At the r2SCAN meta-GGA level, Ni₃Zn₃Ga₂ intermetallic [Pmmm, no. 47] shows a volume per atom of 12.4 Å3/atom.
According to DFT (PBEsol), Ti₄Co₂CuIn₄ intermetallic [P2/m, no. 10] has a calculated band gap of 0.00 eV.